Simulation summary

r²SCAN predicts that Cd on Ga's site at the Ga core of the 30° Shockley partial in cubic gallium antimonide (GaSb) (No. 216) (Burgers vector 1/6⟨112⟩, line along ⟨110⟩, glide plane (111), core structure: glide set, with its core atoms paired along the line, one defect per 17.3 Å of line) has a shortest interatomic distance from Cd in the bulk crystal (charge state -1) of 2.75 Å and a q_Löwdin(Cd), bulk, defect charge -1 of 1.20 e.